rev-vdW-DF2 gives CH adsorbed on Si-terminated tetragonal MoSi2(112) (remark: the surface itself rearranges) a net charge of the adsorbed species by Bader analysis of -1.67 e, an adsorption-induced work function shift Δφ for a surface area of 1.24 nm² per adsorbate of -0.13 eV and a top harmonic vibrational frequency of the adsorbed species of 3055 cm-1.

HSE gives an interstitial Ti atom (Tiᵢ) in wurtzite cadmium selenide (remark: a lower state may be missing; a charge may not be stable; this method missed its lab check on levels) a photoluminescence linewidth at room temperature for recombination of a conduction-band electron with the defect in charge state +3 of 0.31 eV.

r²SCAN+rVV10 gives the reaction [C4H10N]H* + RuO4 → [C4H10N]ORuO2(OH)* at a full inhibitor layer of butylamine (bound by BuNH2 → C4H11N*; 1.7 per nm²), less one molecule per cell, on non-crystalline Si₃N₄ with 4.3 surface NH₂ and 4.3 surface NH per square nanometer (1.16 nm² cell) (remark: an unconfirmed saddle; one patch of a glass that a learned potential made; the slab has a lower form) a Bader charge on the reacting C atom in the transition state of -0.07 e and a Bader charge on the reacting H atom in the transition state of 0.39 e.

r²SCAN gives O in the core of the Σ13 (510)[001] STGB in FCC Cu (interstitial, 3.07 solute atoms per nm²) a minimum O-Cu distance of 1.94 angstrom, an oxygen solute charge by Bader partitioning of -1.13 e and a dilation normal to the GB plane relative to the clean GB of 0.21 angstrom.

B2GP-PLYP-D3(BJ)//ωB97X-D3(BJ) gives Al⁻ formation from gaseous Al(OH) by electron attachment with loss of neutral OH (remark: not checked against measurements) an E_th (thermochemical, 0 K) of 5.28 eV.

RPBE//r²SCAN+rVV10 predicts that the reaction AlHMe2 → C2H6Al* + H* (by C-H scission, with the H going to the surface's N; AlHMe2 = hydridodimethylaluminium) on TiN (100), bare (1.16 nm² cell) (remark: r2SCAN+rVV10 missed its lab check on barriers) has a reaction barrier from the adsorbed state of 1.67 eV and an energy of the transition state with respect to the separated reactants of 0.50 eV.

DD-r²SCAN predicts that As on Si's site next to interstitial H in 4H-SiC [P63mc] (in its lowest form at each charge) (remark: not checked against measurements) has a relaxation volume ΔV_rel of the 0 charge state of 4.4 Å3, a strain derivative of the formation energy in charge state 0 under tensile biaxial strain in the (001) plane of -118 meV/%, a strain derivative of the defect formation energy for uniaxial stress along [100] (tensile strain positive), charge state 0, minimum over defect orientations of -53 meV/% and a dE_f/dε for uniaxial stress ∥ [100] (ε > 0 in tension, q = 0, max. over orientations) of -35 meV/%.

ωB97M-V/SMD//B3LYP-D4 with 12 explicit outer waters predicts that aqueous [VO2(OH)2]⁻ (tetrahedral, singlet) has an average summed intrinsic atomic orbital charge of the outer-sphere waters of -0.20 e.